Crystal & Symmetry & System & Method & Remark & Result \\
\hline
Nb$_{2}$S$_{11}$Tl$_{4}$ & P$\bar{1}$ & (001)-oriented surface, outermost layer Tl, subsurface S & r2SCAN+rVV10 & - & E$_{surf}$ 0.27 J m⁻² \\
ordered Sr$_{0.5}$Ca$_{0.5}$O & I4$_{1}$/amd & O-site vacancy ($\mathrm{V_{O}}$) & DD-RSH-CAM & further charges may be stable & (2+/1+) defect level above the top of the valence band 3.31 eV; (2+/1+) defect level below the bottom of the conduction band 3.37 eV; (1+/0) defect level above the top of the valence band 4.94 eV; (1+/0) defect level below the bottom of the conduction band 1.74 eV \\
Ag$_{2}$HgSe$_{4}$Sn & Pmn2$_{1}$ & substitutional La impurity at the Hg site ($\mathrm{La_{Hg}}$) & r2SCAN+rVV10 with HSE06 band edges & - & (1+/0) defect level above the top of the valence band 0.43 eV; (1+/0) defect level below the bottom of the conduction band 0.01 eV \\
monoclinic CuNbO$_{3}$ & #14 & Ho-for-Cu substitution & r2SCAN with HSE06 band edges & further charges may be stable; 4f levels left out & (2+/1+) defect level above the top of the valence band 1.78 eV; (2+/1+) defect level below the bottom of the conduction band 0.04 eV; (1+/0) defect level below the bottom of the conduction band 0.01 eV \\
Pu2NBr3 & C2/m & - & r2SCAN+rVV10 & - & site-projected magnetic moment of N -0.19 μB \\
BaGaNdO$_{4}$ & P2$_{1}$2$_{1}$2$_{1}$ & substitutional K impurity at the Ba site ($\mathrm{K_{Ba}}$) & r2SCAN with HSE06 band edges & - & no. of unpaired e⁻ (charge +1) 0.00; no. of unpaired e⁻ (charge 0) 1; no. of unpaired e⁻ (charge -1) 0.00 \\
AlLa$_{2}$O$_{6}$Sc & P2$_{1}$/c & Sc antisite on the La site ($\mathrm{Sc_{La}}$), in the growth that favours it most & r2SCAN with HSE06 band edges & further charges may be stable & formation energy for E$_{F}$ in the middle of the band gap 1.60 eV \\
cubic barium fluoride & Fm$\bar{3}$m & substitutional Cl impurity at the F site ($\mathrm{Cl_{F}}$) & r2SCAN with HSE06 band edges & further charges may be stable & ZPL position for electron capture by a center of charge +2 7.02 eV; Franck–Condon shift for electron capture at charge +2 3.82 eV; mean phonon energy E$_{ph}$ for capture of an electron by the +2 charge state 54 meV; lower bound on the Huang–Rhys factor S for electron capture in charge state +2 71.1; classical barrier for electron capture by multiphonon emission at a center of charge +2 0.67 eV; PL band maximum ħω_max for radiative capture of a CBM electron in charge state +2 3.20 eV \\
Ba$_{2}$SiS$_{4}$ (barium thiosilicate) & Pnma & (101)-oriented surface, outermost layer 2 S, subsurface Ba and S, from the bulk band edges & HSE06 & - & IP 5.55 eV \\
CdS$_{3}$Zn$_{2}$ & Cc & Zn-site vacancy ($\mathrm{V_{Zn}}$), site 4a at 0.0 0.25 0.5, in the growth that favours it most & r2SCAN with HSE06 band edges & - & E$_{f}$(q = -2, E$_{F}$ = E$_{VBM}$) 4.45 eV \\
BeGeN$_{2}$ & I$\bar{4}$2d & Ge antisite on the Be site ($\mathrm{Ge_{Be}}$) & r2SCAN with HSE06 band edges & further charges may be stable & (2+/0) defect level above the top of the valence band 3.64 eV; (2+/0) defect level below the bottom of the conduction band 0.82 eV \\
MgCN2 & R-3m & Li on Mg's site & r2SCAN with HSE06 band edges & further charges may be stable & no. of unpaired e⁻ (charge 0) 1; no. of unpaired e⁻ (charge -1) 0.00 \\
GaP (gallium phosphide) & - & substitutional O impurity at the P site complexed with a P-site vacancy ($\mathrm{O_{P}}$–$\mathrm{V_{P}}$) & r2SCAN & the host may rearrange around O_P–v_P(+2); O_P–v_P can rearrange into a lower defect & metastable (2+/1+) defect level above the top of the valence band 0.38 eV \\
ScZrAu2Ga2 & P-6m2 & (0001) surface, ending in half a plane of Sc over Au & r2SCAN & - & isotropic surface stress f (tensile positive) -0.8 N/m \\
Ti6O2N & P-31m & (0001) surface, ending in 3 Ti over N & r2SCAN & - & electron work function 4.56 eV \\
baddeleyite-type hafnium oxide & - & substitutional Ca impurity at the Hf site complexed with the F interstitial ($\mathrm{Ca_{Hf}}$–$\mathrm{F_{i}}$) & PBE0 & Ca_Hf–F_i(-1) can rearrange into a lower defect; the host may rearrange around Ca_Hf–F_i(-1); Ca_Hf–F_i can rearrange into a lower defect & (1-/3-) defect level above the top of the valence band 2.51 eV \\
BiInTe & Pnma & (100)-oriented surface, outermost layer InTe, subsurface Bi, from the bulk band edges & r2SCAN+rVV10 & - & E$_{vac}$ − E$_{CBM}$ 4.56 eV \\
CdMg$_{2}$O$_{3}$ & P$\bar{3}$m1 & Mg antisite on the Cd site ($\mathrm{Mg_{Cd}}$), in the growth that favours it most & r2SCAN with HSE06 band edges & - & formation energy for E$_{F}$ in the middle of the band gap 0.09 eV \\
La2GeI2 & R-3m & interstitial H & DD-RSH-CAM & - & (1+/0) defect level above the top of the valence band 0.65 eV; (1+/0) defect level below the bottom of the conduction band 0.02 eV \\
Mn$_{2}$PrSi$_{2}$ & I4/mmm & (103)-oriented surface, outermost layer Mn, subsurface Si & r2SCAN & - & E$_{surf}$ 1.22 J m⁻² \\
MoPt & Pmma & (100)-oriented surface, outermost layer MoPt, subsurface MoPt & r2SCAN & - & electron work function 5.10 eV \\
rhombohedral sodium azide & - & (01$\bar{1}$2)-oriented surface, outermost layer N, subsurface NaN, from the bulk band edges & HSE06 & - & E$_{vac}$ − E$_{CBM}$ 0.66 eV \\
ordered In$_{0.25}$Al$_{0.75}$As & P$\bar{4}$3m & substitutional vanadium impurity at the In site, in the growth that favours it most & r2SCAN with HSE06 band edges & - & formation energy for E$_{F}$ in the middle of the band gap 1.27 eV \\
Ca2Ge7O16 & P-4b2 & Ca migration by the vacancy mechanism, charge: 2, path: the easiest & HSE06 on a learned potential's paths & - & activation barrier for hopping 1.33 eV \\